First-principles data

Hf3Co2NiSi3 (P3m1), (11-20) surface, 7.9 Å film by HSE06 hybrid DFT (remark: doubtful: it includes the strain energy of another functional's geometry) → surface energy 1.92 J/m²
Al5As4N(010) surface (Cm, no. 8), 7.7-Å-thick slab by GGA-PBEsol → surface energy 0.68 J/m²
Mg6Sn5Bi intermetallic (Immm, no. 71), (001) surface plane, 21.7-Å-thick slab by N12 (remark: doubtful: it includes the strain energy of another functional's geometry) → surface energy 0.62 J/m²
rubidium osmium oxide (Rb2OsO4) (I-42m, no. 121), (101) surface plane, 5.1-Å-thick slab by HSE06 hybrid DFT → surface energy 0.11 J/m²
ordered Ga0.25Al0.75P0.5Sb0.5(010) surface (Cm, no. 8), 6.2-Å-thick slab by HSE06 hybrid DFT → surface energy 0.72 J/m²
strontium calcium telluride (SrCa2Te3) (Immm, no. 71), (010) surface plane, 16.1-Å-thick slab by HSE06 hybrid DFT → surface energy 0.30 J/m²
TiCoAl intermetallic (P-62m, no. 189), (10-10) surface plane, 8.0-Å-thick slab by r2SCAN meta-GGA → surface energy 2.26 J/m²
Fe2Pd6Ag intermetallic (C2/m, no. 12), (100) surface plane, 8.1-Å-thick slab by GGA-PBEsol → surface energy 1.96 J/m²
aluminum vanadium oxide (Al2VO5) (Cmcm, no. 63), (001) surface plane, 14.3-Å-thick slab by r2SCAN meta-GGA → surface energy 1.06 J/m²
Y3IrAg2 intermetallic (P-3m1, no. 164), (10-10) surface plane, 17.1-Å-thick slab by r2SCAN meta-GGA → surface energy 1.15 J/m²
Cd3S2Se(10-10) surface (P6_3mc, no. 186), 7.3-Å-thick slab by r2SCAN meta-GGA → surface energy 0.36 J/m²
Co5Si (P4/mmm), (110) surface, 3.6 Å film by r2SCAN meta-GGA (remark: doubtful: it includes the strain energy of another functional's geometry) → surface energy 2.16 J/m²
Hf2InC (R3m), (11-20) surface, 9.8 Å film by r²SCAN+SOC (remark: doubtful: it includes the strain energy of another functional's geometry) → surface energy 2.28 J/m²
cerium silver germanide (CeAgGe) (P6_3mc, no. 186), (11-20) surface plane, 4.5-Å-thick slab by GGA-PBEsol → surface energy 1.25 J/m²
copper indium sulfide (CuInS2) (Pnma, no. 62), (100) surface plane, 12.8-Å-thick slab by N12 (remark: doubtful: it includes the strain energy of another functional's geometry) → surface energy 0.21 J/m²
RuInO4 (P2/c), (001) surface, 5.2 Å film by r2SCAN meta-GGA (remark: not the ground state) → surface energy 1.38 J/m²
Br4Cs2I2Sn(100) surface (I4/mmm, no. 139), 4.0-Å-thick slab by HISS (remark: doubtful: it includes the strain energy of another functional's geometry) → surface energy 0.08 J/m²
Ti2Ru intermetallic (I4/mmm, no. 139), (100) surface plane, 6.1-Å-thick slab by vdW-DF-cx (remark: doubtful: it includes the strain energy of another functional's geometry) → surface energy 3.03 J/m²
zirconium cobalt silicide (ZrCoSi) (P4/nmm, no. 129), (100) surface plane, 13.0-Å-thick slab by DFT-LDA (remark: doubtful: it includes the strain energy of another functional's geometry) → surface energy 2.57 J/m²
AsCa2H(100) surface (P4/nmm, no. 129), 10.9-Å-thick slab by SevenNet-l3i5 (machine-learned potential) → surface energy 0.46 J/m²
LaPd7As2 (I4/mmm), (100) surface, 8.3 Å film by HISS (remark: doubtful: it includes the strain energy of another functional's geometry) → surface energy 1.03 J/m²
palladium silver sulfide (PdAgS4) (P2/c, no. 13), (010) surface plane, 11.6-Å-thick slab by N12 (remark: doubtful: it includes the strain energy of another functional's geometry) → surface energy 0.08 J/m²
lanthanum platinum copper germanide (La2PtCuGe4) (Amm2, no. 38), (010) surface plane, 6.5-Å-thick slab by GGA-PBEsol → surface energy 1.28 J/m²
MgSnP (R-3m), (0001) surface, 9.1 Å film by r2SCAN meta-GGA → surface energy 0.34 J/m²